Computed values

[r2SCAN] Y2Ni3PdGe4 (P-4m2): reflectance at 450 nm = 42 %, reflectance at 550 nm = 45 %, reflectance at 633 nm = 55 %, reflectance at 650 nm = 57 %
[r²SCAN+rVV10] Hg3Te2Se (Imm2): reflectance at 450 nm = 32 %, reflectance at 550 nm = 38 %, reflectance at 633 nm = 40 %, reflectance at 650 nm = 39 %
[r2SCAN] YCuGa3 (I4mm): reflectance at 450 nm = 56 %, reflectance at 550 nm = 62 %, reflectance at 633 nm = 60 %, reflectance at 650 nm = 58 %
[r2SCAN] Nb2Ni3Pt4 (C2/m): reflectance at 450 nm = 60 %, reflectance at 550 nm = 59 %, reflectance at 633 nm = 58 %, reflectance at 650 nm = 58 %
[r2SCAN] Mn3InC (Pm-3m): reflectance at 450 nm = 44 %, reflectance at 550 nm = 46 %, reflectance at 633 nm = 51 %, reflectance at 650 nm = 53 %
[r2SCAN] Y2Ru5InSi2 (P4/mbm): reflectance at 450 nm = 48 %, reflectance at 550 nm = 43 %, reflectance at 633 nm = 42 %, reflectance at 650 nm = 42 %
[r2SCAN] RbMo6Se7 (R-3): reflectance at 450 nm = 38 %, reflectance at 550 nm = 38 %, reflectance at 633 nm = 38 %, reflectance at 650 nm = 37 %
[r2SCAN] Sc2Mg2PtCuZn2 (P-4m2): reflectance at 450 nm = 36 %, reflectance at 550 nm = 42 %, reflectance at 633 nm = 58 %, reflectance at 650 nm = 62 %
[r2SCAN] Ni6Ge2Si (P-62m): reflectance at 450 nm = 50 %, reflectance at 550 nm = 55 %, reflectance at 633 nm = 58 %, reflectance at 650 nm = 58 %
[r2SCAN] BaPdInSn2 (I4mm): reflectance at 450 nm = 50 %, reflectance at 550 nm = 52 %, reflectance at 633 nm = 53 %, reflectance at 650 nm = 54 %
[r2SCAN] Ti5Si3C (P63/mcm): reflectance at 450 nm = 47 %, reflectance at 550 nm = 52 %, reflectance at 633 nm = 50 %, reflectance at 650 nm = 50 %
[r2SCAN] Ca5MgCu (P4/mmm): reflectance at 450 nm = 61 %, reflectance at 550 nm = 75 %, reflectance at 633 nm = 76 %, reflectance at 650 nm = 76 %
[r2SCAN] TiTcBe4 (F-43m): reflectance at 450 nm = 57 %, reflectance at 550 nm = 57 %, reflectance at 633 nm = 57 %, reflectance at 650 nm = 56 %
[r²SCAN+rVV10] YbTc2O8 (P-3m1): reflectance at 450 nm = 18 %, reflectance at 550 nm = 13 %, reflectance at 633 nm = 11 %, reflectance at 650 nm = 10 %
[r2SCAN] Sc4Ir3Ag (R-3m): reflectance at 450 nm = 31 %, reflectance at 550 nm = 52 %, reflectance at 633 nm = 60 %, reflectance at 650 nm = 60 %
[r2SCAN] Hf3GeAs2 (Immm): reflectance at 450 nm = 43 %, reflectance at 550 nm = 40 %, reflectance at 633 nm = 36 %, reflectance at 650 nm = 36 %